Calculated properties

Within r2SCAN, a neutral Zn vacancy (site 2 of 6) in CdZn3O4 (Pm) (32-atom cell) is found to have a mean outward NN displacement Δr around the defect of 0.220 Å and a largest host-atom relaxation distance of 0.262 Å.
Within r2SCAN, a neutral O vacancy (next to 2 Cr) in barium zirconium chromium oxide Ba₃ZrCr₂O₉ (P-3m1, No. 164) (30-atom cell) is found to have a mean outward NN displacement Δr around the defect of 0.233 Å and a largest host-atom relaxation distance of 0.233 Å.
Within r2SCAN, a neutral Sr vacancy (16-fold site) in Sr-Pd-Au compound Sr₃Pd₈Au (C2/m, No. 12) (36-atom cell) is found to have a mean outward NN displacement Δr around the defect of -0.049 Å and a largest host-atom relaxation distance of 0.332 Å.
Within r2SCAN, a neutral Fe vacancy (site 1 of 2) in Fe6AlGe (P-6m2) (24-atom cell) is found to have a mean outward NN displacement Δr around the defect of -0.011 Å and a largest host-atom relaxation distance of 0.055 Å.
Neutral Mo on the vanadium site (next to 2 S and 4 Se) in MoVS₃Se (Pmm2, No. 25) (24-atom cell) was studied in r2SCAN+D3(BJ), where its mean outward NN displacement Δr around the defect equals 0.048 Å and its largest host-atom relaxation distance equals 0.058 Å.
Within r2SCAN, neutral Pt on the La site (next to 3 Au and 10 Zn) in La-Pt-Au-Zn compound La₂PtAuZn₄ (Amm2, No. 38) (32-atom cell) is found to have a mean outward NN displacement Δr around the defect of -0.191 Å and a largest host-atom relaxation distance of 0.569 Å.
A neutral In vacancy in indium aluminum arsenide InAl₅As₆ (C2, No. 5) (48-atom cell) was studied in HSE06, where its mean outward NN displacement Δr around the defect equals -0.142 Å and its largest host-atom relaxation distance equals 0.143 Å.
Within r2SCAN, a neutral Ga-on-Al antisite (next to 7 Al and 5 Ga) in Ga5Al7 (C2/m) (36-atom cell) is found to have a mean outward NN displacement Δr around the defect of 0.015 Å and a largest host-atom relaxation distance of 0.090 Å.
A neutral Co vacancy (site 1 of 5) in IrCo5 (Cm) (36-atom cell) was studied in PBEsol, where its mean outward NN displacement Δr around the defect equals -0.009 Å and its largest host-atom relaxation distance equals 0.058 Å.
A neutral Se vacancy (site 3 of 4) in rubidium chromium tin selenide RbCrSnSe₄ (Pm, No. 6) (28-atom cell) was studied in r2SCAN, where its mean outward NN displacement Δr around the defect equals 0.032 Å and its largest host-atom relaxation distance equals 0.242 Å.
Neutral Ba on the Ca site in barium calcium zinc telluride BaCaZnTe₃ (Cmcm, No. 63) (36-atom cell) was studied in HSE06, where its mean outward NN displacement Δr around the defect equals 0.163 Å and its largest host-atom relaxation distance equals 0.193 Å.
Within r2SCAN, a neutral O vacancy (3-fold site) in copper titanium oxide CuTi₂O₅ (C2/c, No. 15) (32-atom cell) is found to have a mean outward NN displacement Δr around the defect of 0.157 Å and a largest host-atom relaxation distance of 0.344 Å.
Within r2SCAN, neutral Cu on the Al site (8-fold site) in Sc-Ti-Cu-Al compound ScTiCu₄Al₂ (P4/mmm, No. 123) (32-atom cell) is found to have a mean outward NN displacement Δr around the defect of -0.009 Å and a largest host-atom relaxation distance of 0.052 Å.
Within r2SCAN, neutral S on the Sn site in SnSTe (I4₁md, No. 109) (24-atom cell) is found to have a mean outward NN displacement Δr around the defect of 0.097 Å and a largest host-atom relaxation distance of 0.341 Å.
A neutral Ga-on-In antisite (site 1 of 2) in In3Ga2N5 (Imm2) (30-atom cell) was studied in r2SCAN, where its mean outward NN displacement Δr around the defect equals -0.161 Å and its largest host-atom relaxation distance equals 0.180 Å.
A neutral Sr vacancy in Sr2HgO2Br2 (C2/m) (28-atom cell) was studied in HSE06, where its mean outward NN displacement Δr around the defect equals 0.292 Å and its largest host-atom relaxation distance equals 0.339 Å.
A neutral Pt vacancy in Pt2CuZn (R-3m) (36-atom cell) was studied in r2SCAN, where its mean outward NN displacement Δr around the defect equals -0.061 Å and its largest host-atom relaxation distance equals 0.097 Å.
Within r2SCAN, neutral Ag on the Ga site in silver copper gallium sulfide AgCu₂GaS₄ (Pmn2₁, No. 31) (32-atom cell) is found to have a mean outward NN displacement Δr around the defect of 0.147 Å and a largest host-atom relaxation distance of 0.174 Å.
Within PBEsol, neutral Al on the Ag site (5-fold site) in Ca-Mg-Ag-Al compound Ca₂MgAg₃Al₄ (P-4m2, No. 115) (30-atom cell) is found to have a mean outward NN displacement Δr around the defect of 0.013 Å and a largest host-atom relaxation distance of 0.050 Å.
Neutral Ni on the Ta site in Ta-Ni compound TaNi₅ (F-43m, No. 216) (24-atom cell) was studied in PBEsol, where its mean outward NN displacement Δr around the defect equals 0.004 Å and its largest host-atom relaxation distance equals 0.035 Å.
A neutral Ba vacancy in Ba-Zn-Al compound BaZn₂Al (R3m, No. 160) (32-atom cell) was studied in r2SCAN, where its mean outward NN displacement Δr around the defect equals -0.018 Å and its largest host-atom relaxation distance equals 1.128 Å.
Neutral Ga on the Al site (site 2 of 4) in ordered Ga₀.₃₇₅Al₀.₆₂₅As (Pmm2, No. 25) (64-atom cell) was studied in r2SCAN, where its mean outward NN displacement Δr around the defect equals 0.002 Å and its largest host-atom relaxation distance equals 0.004 Å.
Within r2SCAN, a neutral S vacancy (site 1 of 5) in CdZn5S5Se (Cm) (36-atom cell) is found to have a mean outward NN displacement Δr around the defect of -0.221 Å and a largest host-atom relaxation distance of 0.966 Å.
A neutral Zn vacancy in Ca-Ag-Zn compound CaAgZn₄ (F-43m, No. 216) (24-atom cell) was studied in r2SCAN, where its mean outward NN displacement Δr around the defect equals 0.002 Å and its largest host-atom relaxation distance equals 0.111 Å.
Within r2SCAN, a neutral Pd vacancy (site 1 of 4) in Sr3YPd8 (Cm) (36-atom cell) is found to have a mean outward NN displacement Δr around the defect of -0.005 Å and a largest host-atom relaxation distance of 0.285 Å.
Within r2SCAN, a neutral Mg-on-Co antisite in Mg2CoAl3 (P63/mmc) (36-atom cell) is found to have a mean outward NN displacement Δr around the defect of 0.186 Å and a largest host-atom relaxation distance of 0.205 Å.
A neutral Hf vacancy in Hf-Pd-Sn compound Hf₂Pd₉Sn (P4/mmm, No. 123) (24-atom cell) was studied in r2SCAN, where its mean outward NN displacement Δr around the defect equals -0.016 Å and its largest host-atom relaxation distance equals 0.165 Å.
A neutral Sn vacancy in Pd-Cu-Sn compound Pd₁₂CuSn₆ (R-3, No. 148) (38-atom cell) was studied in r2SCAN, where its mean outward NN displacement Δr around the defect equals -0.044 Å and its largest host-atom relaxation distance equals 0.247 Å.
A neutral Zr vacancy (site 2 of 2) in Zr-In compound Zr₃In (I4/mmm, No. 139) (36-atom cell) was studied in r2SCAN, where its mean outward NN displacement Δr around the defect equals -0.033 Å and its largest host-atom relaxation distance equals 0.122 Å.
Within r2SCAN+D3(BJ), a neutral S vacancy (site 1 of 3) in VSnS₃Te (P3m1, No. 156) (24-atom cell) (remark: doubtful: the cell, or its vacuum, may be too small for this result) is found to have a mean outward NN displacement Δr around the defect of 0.479 Å and a largest host-atom relaxation distance of 0.479 Å.
Neutral Zn on the Cd site in ordered Cd₀.₅Zn₀.₅Se (I-42d, No. 122) (32-atom cell) was studied in HSE06, where its mean outward NN displacement Δr around the defect equals -0.137 Å and its largest host-atom relaxation distance equals 0.139 Å.
Within r2SCAN, neutral Co on the Al site (next to 4 Co and 4 Ta) in Ti-Ta-Co-Al compound TiTaCo₂Al₄ (P4mm, No. 99) (32-atom cell) is found to have a mean outward NN displacement Δr around the defect of -0.073 Å and a largest host-atom relaxation distance of 0.093 Å.